Simulation summary

| Formula | Symmetry | Case | Functional | Total magnetic moment per atom [μB/atom] |
|---|---|---|---|---|
| YMnC2 | Cmcm | 90° magnetic spiral | HSE06 | 0.00 |